First-principles data

PBE0-D3(BJ) run on gas-phase reaction SiMe3(NHEt) → SiMe3(NH2) + C2H4 finished: absolute wavenumber of the transition state's imaginary normal mode = 942 cm⁻¹, dTS(C-H), breaking bond = 1.760 Å, dTS(N-C), breaking bond = 1.575 Å, dTS(N-H), forming bond = 1.130 Å